DFT results

r2SCAN shifted to the HSE06 gap gives Ca2LaTaO6 (C2/m) a long-wavelength refractive index of 1.97, an optical dielectric constant of 3.90, a refractive index at 589 nm of 2.01, a double refraction at long wavelengths of 0.030, a double refraction for 589 nm light of 0.033 and a V<sub>d</sub> of 35.

r2SCAN shifted to the HSE06 gap predicts that TiCoBeGa (F-43m, No. 216) has a long-wavelength refractive index of 4.85, an optical dielectric constant of 23.5, a refractive index at 589 nm of 5.57, a lowest photon energy with direct absorption coefficient α<sub>dir</sub> ≥ 1 μm⁻¹ of 1.83 eV, a calculated optical absorption onset relative to E<sub>g</sub> of 1.06 eV and a lowest photon energy with direct absorption coefficient α<sub>dir</sub> ≥ 10 μm⁻¹ of 1.83 eV.

r2SCAN+rVV10 shifted to the HSE06 gap predicts that C8H9N3O2 (P-1) has a long-wavelength refractive index of 1.78, an optical dielectric constant of 3.18, a refractive index at 589 nm of 1.83, a double refraction at long wavelengths of 0.465, a double refraction for 589 nm light of 0.529 and a V<sub>d</sub> of 21.

r2SCAN shifted to the HSE06 gap gives ZnGa<sub>2</sub>TeS<sub>3</sub> (P1, No. 1) a long-wavelength refractive index of 2.50, an optical dielectric constant of 6.27, a refractive index at 589 nm of 2.67, a double refraction at long wavelengths of 0.038, a double refraction for 589 nm light of 0.049 and a lowest photon energy with direct absorption coefficient α<sub>dir</sub> ≥ 1 μm⁻¹ of 2.86 eV.

r2SCAN+rVV10 shifted to the HSE06 gap predicts that C<sub>6</sub>H<sub>6</sub>FN (Pca2<sub>1</sub>, No. 29) has a long-wavelength refractive index of 1.80, an optical dielectric constant of 3.23, a refractive index at 589 nm of 1.85, a double refraction at long wavelengths of 0.088, a double refraction for 589 nm light of 0.101 and a V<sub>d</sub> of 19.

r2SCAN shifted to the HSE06 gap predicts that NaLiNH (Pnma, No. 62) has a long-wavelength refractive index of 1.86, an optical dielectric constant of 3.44, a refractive index at 589 nm of 2.01, a double refraction at long wavelengths of 0.235, a double refraction for 589 nm light of 0.357 and a lowest photon energy with direct absorption coefficient α<sub>dir</sub> ≥ 1 μm⁻¹ of 2.25 eV.

r2SCAN shifted to the HSE06 gap gives SrCoHf2N4 (Cmcm) a long-wavelength refractive index of 3.29, an optical dielectric constant of 10.9, a refractive index at 589 nm of 3.08, a double refraction at long wavelengths of 0.479, a double refraction for 589 nm light of 0.456 and a lowest photon energy with direct absorption coefficient α<sub>dir</sub> ≥ 1 μm⁻¹ of 1.56 eV.

r2SCAN+rVV10 shifted to the HSE06 gap predicts that Rb<sub>3</sub>Ca<sub>2</sub>SnCl<sub>9</sub> (P-3m1, No. 164) has a long-wavelength refractive index of 1.71, an optical dielectric constant of 2.93, a refractive index at 589 nm of 1.75, a double refraction at long wavelengths of 0.001, a double refraction for 589 nm light of 0.001 and a V<sub>d</sub> of 27.

r2SCAN shifted to the HSE06 gap predicts that NH4MnAs3S6 (R3) has a long-wavelength refractive index of 2.45, an optical dielectric constant of 6.02, a refractive index at 589 nm of 2.64, a double refraction at long wavelengths of 0.217, a double refraction for 589 nm light of 0.239 and a V<sub>d</sub> of 9.0.

r2SCAN shifted to the HSE06 gap gives SrY2H8 (Immm) a long-wavelength refractive index of 2.53, an optical dielectric constant of 6.42, a refractive index at 589 nm of 2.86, a double refraction at long wavelengths of 0.205, a double refraction for 589 nm light of 0.460 and a lowest photon energy with direct absorption coefficient α<sub>dir</sub> ≥ 1 μm⁻¹ of 2.36 eV.

r2SCAN shifted to the HSE06 gap with spin–orbit coupling predicts that PaOSCl (R3m, No. 160) has a long-wavelength refractive index of 2.46, an optical dielectric constant of 6.06, a refractive index at 589 nm of 2.69, a double refraction at long wavelengths of 0.263, a double refraction for 589 nm light of 0.364 and a lowest photon energy with direct absorption coefficient α<sub>dir</sub> ≥ 1 μm⁻¹ of 2.75 eV.

r2SCAN+rVV10 shifted to the HSE06 gap predicts that C<sub>16</sub>H<sub>10</sub>O<sub>10</sub>Zn<sub>2</sub> (P-1, No. 2) has a long-wavelength refractive index of 1.86, an optical dielectric constant of 3.46, a refractive index at 589 nm of 1.95, a double refraction at long wavelengths of 0.491, a double refraction for 589 nm light of 0.620 and a V<sub>d</sub> of 12.

r2SCAN shifted to the HSE06 gap gives Fr<sub>2</sub>NaAmF<sub>6</sub> (Fm-3m, No. 225) a long-wavelength refractive index of 1.53, an optical dielectric constant of 2.35, a refractive index at 589 nm of 1.54, a V<sub>d</sub> of 88, a lowest photon energy with direct absorption coefficient α<sub>dir</sub> ≥ 1 μm⁻¹ of 3.70 eV and a calculated optical absorption onset relative to E<sub>g</sub> of 0.06 eV.

r2SCAN+rVV10 shifted to the HSE06 gap predicts that NaOsH<sub>2</sub>Cl<sub>8</sub> (C2/m, No. 12) has a long-wavelength refractive index of 1.99, an optical dielectric constant of 3.97, a refractive index at 589 nm of 2.26, a double refraction at long wavelengths of 0.066, a double refraction for 589 nm light of 0.297 and a lowest photon energy with direct absorption coefficient α<sub>dir</sub> ≥ 1 μm⁻¹ of 2.32 eV.

r2SCAN+U+rVV10 shifted to the HSE06 gap predicts that Pb<sub>2</sub>MnSnCl<sub>8</sub> (P2/m, No. 10) has a long-wavelength refractive index of 2.04, an optical dielectric constant of 4.16, a refractive index at 589 nm of 2.12, a double refraction at long wavelengths of 0.050, a double refraction for 589 nm light of 0.049 and a V<sub>d</sub> of 17.

r2SCAN shifted to the HSE06 gap gives Zr(SeO3)2 (P21/c) a long-wavelength refractive index of 1.85, an optical dielectric constant of 3.43, a refractive index at 589 nm of 1.89, a double refraction at long wavelengths of 0.150, a double refraction for 589 nm light of 0.162 and a V<sub>d</sub> of 33.